1. Ba₃PI₃ (No. 221): r2SCAN+rVV10 mass density 4.34 g/cm3, energy above the lowest-energy combination of other phases 102 meV/atom, cohesive energy 3.86 eV/atom